First-principles data

* C54 TiSi2(001)/TaN(0001) (WC type, Ta-terminated) coincidence interface with P at a substitutional Ti site, area per solute 1.38 nm², commensurate at 7:19 surface cells, twist angle of 4.2°, in-plane strains of -1.2% and -1.8% in TaN, lattice axes labelled a < b < c: DFT (PBEsol) (remark: the same calculation in r2SCAN missed its lab check; an idealized interface, with no sites tried inside the TaN; may depend strongly on the coverage; the conductor would break within itself first) Rice-Wang change in the work of separation per solute atom (negative if embrittling) (solute on the TaN fracture surface) -1.98 eV
* second intermediate in the aqueous cleavage of the Si-N bond of SiF3-N(SiH3)2 (a cluster model of silicon nitride) by water, no further explicit waters, etchant at 1 mol/L, associative path; at this point: adduct: B3LYP-D4/C-PCM Si-N distance (bond to the leaving group) 2.004 Å, Si-O distance (new bond) 1.644 Å, angle between the new bond and the bond to the leaving group 86 degrees
* O vacancy with added F near the amorphous HfO2/amorphous InGaZn4O7 interface, at a depth of 0.2 Å in amorphous HfO2 from interface 1: HSE06 hybrid DFT (remark: one site in one model; includes a wider rearrangement of the stack; the defect moves or rebonds away from this site; its depth differs with its charge; not checked against measurements) binding energy (positive if bound) relative to a free F atom (charge +1 before and after) 6.83 eV
* Ni2Al3 (P-3m1), D5₁₃ structure, uniaxial tension along [0001], all other stress components relaxed: RPBE (remark: not checked against measurements) engineering tensile strain at the peak stress 20 %
* RuAl(110) slab with one Zn atom substituted at the Al site 4.2 Å below its Al/Ru-terminated surface: BEEF-vdW on rescaled rev-vdW-DF2 geometries (remark: the same calculation in rev-vdW-DF2 missed its lab check on pure metals) substitution energy (Zn taken from solid Zn, Al returned to solid Al) 1.66 eV
* pristine (001) facet of m-HfO2, surface O atom (bonded to 2 Hf, and to Al of the adsorbate; 0.1 Å above the adsorbate-free surface's top heavy atom; O-Hf 1.98 to 2.39 Å, O-adsorbate Al 1.79 Å) beside reacted AlEt3 (split into C4H10Al (on Hf and O) and C2H5 (on Hf)), areal coverage of 0.95 per square nanometer: r²SCAN ΔSCF on r²SCAN+rVV10 geometries (remark: its lab check passed, but had no case like this; the surface is metastable, as it has a lower form; other products may be lower) core-level O 1s binding energy (from the vacuum level of the adsorbate-free surface, calibrated to one measured line) 535.57 eV, core-level O 1s binding-energy shift (relative to the substrate's own line) -0.48 eV, initial-state part of the O 1s shift (relative to the substrate's own line) -0.76 eV, final-state (screening) part of the O 1s shift (relative to the substrate's own line) 0.28 eV
* H-terminated Ge(100)-(2×1) (one H per dimer atom), surface Ge atom (bonded to 3 Ge, and to F of the adsorbate; 0.1 Å below the adsorbate-free surface's top heavy atom) beside reacted F2 (split into HF (with H from the slab, with no bond to the surface) and F (on Ge)), areal coverage of 0.78 per square nanometer: PBEsol ΔSCF on r²SCAN+rVV10 geometries (remark: a 3p hole stands in for the 3d one; other products may be lower) core-level Ge 3d5/2 binding energy (from the vacuum level of the adsorbate-free surface, calibrated to one measured line) 34.43 eV, core-level Ge 3d5/2 binding-energy shift (relative to the substrate's own line) 0.72 eV
* a-InGaZnO (In:Ga:Zn = 1:1:4), Ga atom (bonded to 4 O; 2.89 Å from the defect) at interstitial H (charge +1; as a hydroxyl; nearest metals Zn at 2.4 Å, Zn at 2.4 Å, Zn at 2.5 Å, Zn at 2.7 Å and In at 2.7 Å): HSE06 on r²SCAN geometries (remark: such values missed their lab check; a learned potential made the glass) quadrupole coupling C_Q of ⁷¹Ga 13.1 MHz
* amorphous Ga2O3, hydroxyl's O at an O vacancy holding two H (charge +2): HSE06 ΔSCF on r²SCAN geometries (remark: a learned potential made the glass; without the cell's charged background, about 0.2 eV higher per unit of positive charge) core-level O 1s binding-energy shift (relative to its element's mean in the defect-free film, mean over 8 sites) 1.42 eV, core-level O 1s binding-energy shift (relative to its element's mean in the defect-free film, lowest of 8 sites) 0.74 eV, core-level O 1s binding-energy shift (relative to its element's mean in the defect-free film, highest of 8 sites) 2.11 eV
* rutile tin dioxide, cadmium substitutional on tin, ground-state configuration in each charge state: r2SCAN meta-GGA (remark: not checked against measurements) transition level above valence band (-1/-2) 0.83 eV, pressure coefficient of the transition level's height above the valence band (-1/-2) 24 meV/GPa, pressure coefficient of the transition level's depth below the conduction band (-1/-2) 29 meV/GPa
* amorphous In-Ga-O with In:Ga = 1:1, In atom (bonded to 5 O; 3.71 Å from the defect) at an O vacancy (charge +2; the missing O was bonded to 1 In and 2 Ga; nearest metals Ga at 1.8 Å, In at 1.9 Å, Ga at 2.9 Å, Ga at 3.2 Å and In at 3.7 Å): r2SCAN meta-GGA (remark: not checked against measurements; a learned potential made the glass; without the cell's charged background, about 0.2 eV higher per unit of positive charge; with the core hole its sign may differ) initial-state In 1s binding-energy shift (relative to its element's mean in the defect-free film) 0.02 eV, initial-state In 1s binding-energy shift (relative to the same atom without the defect) 0.21 eV
* am-In2O3, In atom (bonded to 5 O at 2.09 to 2.23 Å) (the lower in coupling of 2 such), quenched structure 7, no defects: r²SCAN with semicore states (remark: such values missed their lab check, which had only other elements; a learned potential made the glass) quadrupole coupling C_Q of ¹¹⁵In -185 MHz
* reaction Co(tmeda)Cl2* → Co(CH3N(CH2)CH2CH2N(CH3)CH3)Cl2* + H* on Si-terminated CoSi2(111), tmeda: tetramethylethylenediamine: rev-vdW-DF2 (remark: this method missed its lab check; the barrier may be far too high, as the path may not begin at the reactant's lowest pose) activation barrier from the adsorbed reactant 1.34 eV
* N substituting for O near the a-Al2O3/a-InGaZnO4 interface, at a depth of 6.5 Å in amorphous InGaZnO4 from interface 1: HISS (remark: one site in one model; the glass itself may hold the carrier; includes a wider rearrangement of the stack; an unsure charge correction; its depth differs with its charge; the same calculation in HSE06 missed its lab check) transition level above valence band of amorphous InGaZnO4 (+5/+3) 2.67 eV, transition level above valence band of amorphous InGaZnO4 (+5/+2) 2.62 eV
* titanium carbide (Fm-3m), S bound to the C vacancy, S adjacent to 6 Ti: r2SCAN meta-GGA vibrational energy ħω of S in the fixed host (lowest of three modes) 54 meV, vibrational energy ħω of S in the fixed host (middle of three modes) 54 meV, vibrational energy ħω of S in the fixed host (highest of three modes) 54 meV
* wurtzite GaN (P63mc), In on Ga's site next to Mn on Ga's site, charge 0, spin 2, about Cs symmetry, nucleus: Ga with 4 N at 1.92 to 1.96 Å, 3.22 Å from the atom with the most spin, mean of 2 alike: r²SCAN on HSE06 geometries (remark: the isotropic part lacks core polarization; in a test radical the isotropic part was over 25% off the all-electron value) isotropic ⁶⁹Ga hyperfine coupling a 17.7 MHz, axial ⁶⁹Ga hyperfine coupling b (A∥ = a + 2b) 1.07 MHz
* a-InGaZnO (In:Ga:Zn = 2:3:1), O atom (bonded to 2 In and 2 Ga; to 1 In and 2 Ga without the defect; 3.60 Å from the defect) at interstitial H (charge +1; as a hydroxyl; nearest metals Ga at 2.5 Å, Ga at 2.6 Å, Ga at 2.6 Å, Zn at 2.7 Å and In at 2.8 Å): HSE06 on r²SCAN geometries (remark: such values missed their lab check; a learned potential made the glass; the sign means little, as η is near 1) quadrupole coupling C_Q of ¹⁷O 2.83 MHz
* x = 1.5 composition of a-SiOₓ modeled by Si44O66, reaction Si-Si + HCl → Si-Cl + H-Si of one molecule with one Si-Si bond, for one 2.37 Å bond taken as typical, between an attacked Si with 3 O and 1 Si nearest neighbours and a leaving Si with 2 O and 2 Si at 99°, 109° and 117° to the bond: PBE0-D3(BJ) on r²SCAN+rVV10 geometries (remark: barely checked against measurements; the glass is a bond-switching model; other bonds change too; probably about 0.2 eV too low, to judge by coupled cluster on molecules) transition-state energy (relative to the free gas and the empty glass) 2.05 eV, activation barrier (from the molecule's lowest state beside the bond) 1.19 eV
* La2O3(0001) (hexagonal, hydroxylated, 10.0 OH/nm²), C atom (bonded to N and 2 C) of intact adsorbed aniline, areal coverage of 0.83 per square nanometer: r²SCAN+rVV10 (remark: one of several forms of this termination; the surface is metastable, as it has a lower form; a bond of the surface opens) bond length C-N 1.38 Å, bond length C-C 1.40 Å, height above the adsorbate-free surface's top heavy atom 1.5 Å
* alpha-Al2O3 (R-3c), Ca on Al's site next to Ca on Al's site, charge -1, spin 1/2, about C1 symmetry, nucleus: O with 4 Al at 1.85 to 1.97 Å, 4.96 Å from the atom with the most spin: HSE06 hybrid DFT isotropic ¹⁷O hyperfine coupling a -2.99 MHz, axial ¹⁷O hyperfine coupling b (A∥ = a + 2b) -3.03 MHz, quadrupole coupling eQVzz/h of ¹⁷O 2.34 MHz, field-gradient asymmetry η 0.47, net spin on the atom (in its Voronoi cell) 0.016 electrons, net p spin on the atom (in its PAW sphere) 0.014 electrons
* Sr5Ti4O13 in the Ruddlesden-Popper structure with 1 substitutional Ba on the Sr sublattice per 2-formula-unit cell, stress-free, space group Amm2, the ideal Ruddlesden-Popper cell's axes a ≤ b, single domain at 0 K and fixed strain: r²SCAN+rVV10 with PBEsol's Born charges and ε∞ (remark: this method missed its lab check; a very soft mode makes the permittivity uncertain along one axis; functionals disagree over twofold along one direction; functionals disagree on whether it's polar; its symmetry isn't settled) lower bound on the mean static permittivity 970, lower bound on the static permittivity along a 1400, lower bound on the static permittivity along b 1400, static permittivity along c 50.5
* Au atom migration along the coincidence-matched Rh(111)/TiN(111) heterointerface with Ti-terminated TiN, commensurate 16:13 interface supercell, rotated 13.9°, TiN strained -0.4%/-0.4%: DFT (PBEsol) (remark: the same calculation in r2SCAN missed its lab check; an idealized interface; metastable, as the host can rebuild around the defect) migration barrier of the pair of substitutional Au and a vacancy on Rh sites (along [-101]) 2.05 eV, migration barrier of the pair of substitutional Au and a vacancy on Rh sites (along [1-21]) 2.05 eV
* cubic yttria (Ia-3), hafnium substitutional on yttrium, Y site with 6 O ligands, mean bond length 2.28 Å, net spin moment 1 μB when the charge is 0 and 0 μB when it is -1, metastable geometry at charge 0: DD-r²SCAN (remark: a lower electronic state was found; such barriers missed their lab check, and real ones can be far lower) classical capture barrier from the configuration-coordinate curves (electron capture at charge 0) 0.06 eV, Marcus capture barrier (electron capture at charge 0) 0.06 eV
* the aqueous cleavage of the Si-O bond of SiF3-OSiH3 (a cluster model of SiO2) by H3PO4, 2 further explicit waters, etchant at 1 mol/L, associative path: LC-ωPBE-D3(BJ)/SMD//B3LYP-D4 (remark: this method missed its lab check; in ωB97M-V/SMD it lies below a neighboring minimum, so is no barrier from that side) Gibbs energy of the first transition state relative to the separated reactants (Si-O forms, 25 °C) 25.5 kJ/mol, Gibbs energy of the third transition state relative to the separated reactants (H transfer, 25 °C) 15.3 kJ/mol
* aqueous Si–N cleavage of the Si(NHSiH3)(OH)2-NHSiH3 cluster model of SiN_x with water as the reactant and H3PO4 as the promoter, explicit solvation by 3 further H2O, 1 mol dm⁻³ etchant, by an associative mechanism: ωB97M-V/SMD//B3LYP-D4 (remark: this method missed its lab check; another of the molecules may react from a side branch more easily; ωB97M-V's Si-N barriers are far below those from measured etch rates) gas-phase electronic part of the Gibbs energy barrier at 25 °C -39.1 kJ/mol, continuum solvation part of the Gibbs energy barrier at 25 °C 9.7 kJ/mol, zero-point part of the Gibbs energy barrier at 25 °C 18.7 kJ/mol, thermal enthalpy part of the Gibbs energy barrier at 25 °C -4.2 kJ/mol, entropic (-TΔS) part of the Gibbs energy barrier at 25 °C 65.8 kJ/mol
* bare, unpassivated (110) GaAs, surface Ga atom (bonded to 3 As, and to N of the adsorbate; 0.2 Å below the adsorbate-free surface's top heavy atom) beside the adsorbed product of the step N2H4 → NHNH2* + H* (N2H4 dissociates at a bond to H), areal coverage of 0.74 per square nanometer: PBEsol ΔSCF on r²SCAN+rVV10 geometries (remark: its lab check passed, but had no case like this; its calibration, in a metal, may not carry over; the product may have lower forms) core-level Ga 2p3/2 binding energy (from the vacuum level of the adsorbate-free surface, calibrated to one measured line) 1121.61 eV
* interstitial H in amorphous In-Ga oxide (In:Ga = 2:1), 180-atom sample no. 4: HSE06 (relaxed in HSE06) + transition-state theory with r²SCAN prefactors (remark: a learned potential made the glass; the activation energy is too high, to judge by measurements) log10 of the defect's diffusivity in cm²/s (charge +1, at 100 °C) -17.1, log10 of the defect's diffusivity in cm²/s (charge +1, at 200 °C) -14.0
* N substituting for O near the SiO2/Al0.25Ga0.75N interfaces on both polar faces, a-SiO2, 2.2 Å from interface 1 on metal-polar Al0.25Ga0.75N(0001), site with 2 Si neighbours: TASK (remark: one site in one model; includes a wider rearrangement of the stack; the same calculation in HSE06 missed its lab check) transition level above valence band of Al0.25Ga0.75N (+2/+1) 0.26 eV, transition level above valence band of Al0.25Ga0.75N (0/-1) 0.38 eV
* Re-substituted 2H-MoSe2 (P63/mmc, 4.17% of Mo replaced, N_Re = 6.7×10²⁰ cm⁻³), ordered uncharged dopants in a bulk layered crystal, r2SCAN+rVV10-optimized lattice of the undoped material, spin-orbit effects ignored: HSE06 on r²SCAN+rVV10 geometries (remark: this method missed its lab check) optical effective mass (undoped host with as many electrons in rigid bands) 0.623 m_e, unscreened plasma energy (undoped host with as many electrons in rigid bands) 1.22 eV
* SiCl3F* on Si/Ti-terminated Ti5Si3(0001): rev-vdW-DF2 (remark: the program warned about an electronic state) zero-point energy change on adsorption -0.01 eV, net Bader charge on the adsorbate -1.27 e, work function change on adsorption (one adsorbate per 1.44 nm²) 0.47 eV, highest harmonic wavenumber of the adsorbate 815 cm-1
* CH3 adsorbed on Mo(321) with a precoverage of 1.2 C6H6 nm⁻², simulation cell of 1.67 nm² in the surface plane: RPBE//rev-vdW-DF2 (remark: the same calculation in rev-vdW-DF2 missed its lab check on clean surfaces; the clean surface's cell may differ in width) change in adsorption energy from the clean surface (positive if weaker) 0.07 eV
* t-HfO2 (P42/nmc) with 3.12% C on the anion sites and 3.12% compensating O vacancies (per O site), variable-cell relaxation to zero stress, Hf32C2O60 supercell: DFT (PBEsol) (remark: the same calculation in r2SCAN+rVV10 missed its lab check; the tetragonal cell is distorted, and is tetragonal only on average) energy relative to the polar Pca21 phase -6.7 meV per formula unit